Calculated properties

Crystal	Symmetry	System	Theory	Result
L12 AuCu3	Pm-3m	Ga substituting for Au, 1 in 8	r²SCAN	a 3.727 Å; doped-site bond distance d_avg, averaged over the 12 nearest neighbours 2.597 Å; change in average atomic volume -0.761 %
NbRu₃Ni₂Al₄(010)	No. 38	8.4 Å slab	HISS	calculated bandgap 0.00 eV
wurtzite MgSe	P63mc	Ga substituting for Mg, 1 in 24	r2SCAN+D3(BJ)	total spin moment per cell 1 μB; maximum local spin moment 0.277 μB
Ti₂WCu(110)	No. 123	6.7 Å slab	r2SCAN+SOC	γ_surf 2.35 J/m^2
Ir2AuZn3	P4/mmm	(101) surface, 11.6 Å film	r²SCAN	workfunction 4.37 eV
Ca₂Pd₃Zn	No. 166	neutral calcium vacancy defect (Vac_Ca), 24-site supercell, all Δμ = 0 relative to the elemental phases	r²SCAN	ΔEf 1.36 eV
ScZrN₂	No. 166	carbon incorporated on the nitrogen sublattice (C_N), substituted fraction x = 1/14	r2SCAN+D3(BJ)-ATM	energy of substitution 2.11 eV
TiV₄Pt₅	No. 123	-	GGA-PBEsol	DOS near EF (about ±0.2 eV) 0.748 states/eV per atom
Ir₅CoAl₄(110)	No. 123	4.2 Å slab	r²SCAN	DOS near EF (about ±0.2 eV) 0.642 states/eV per atom; spin polarization P close to the Fermi level -15.40 %; maximum local spin moment 2.240 μB
PoGa2Se4	I4/m	-	mBEEF	V/N 28.8 Å³ per atom
chalcopyrite copper gallium ditelluride	-	manganese incorporated on the copper sublattice (Mn_Cu), substituted fraction x = 1/8	r²SCAN	total spin moment per cell 4.074 μB; maximum local spin moment 4.241 μB
Ca₂PdCu₄Ge₃	No. 115	neutral calcium vacancy defect (Vac_Ca), supercell of 30 atoms	r²SCAN	DOS near EF (about ±0.4 eV) 0.406 states/eV per atom
CsZnI₃(001)	No. 12	12.3 Å slab	HSE	average nearest-neighbor distance 2.869 Å; z_max − z_min of the slab's atomic positions 9.572 Å; minimum interatomic distance 2.567 Å
CaYO₂Cl(010)	No. 12	7.9 Å slab	DFT-LDA	calculated bandgap 3.48 eV
LaNb2Al4	I4/mmm	(100) surface, 7.0 Å film	PET-MAD-S 1.6 (machine-learned potential)	γ_surf 1.70 J/m^2
In₅Ga₃Te₂Se₆	No. 8	-	r2SCAN+D3(BJ)	formation energy per atom -0.60 eV/atom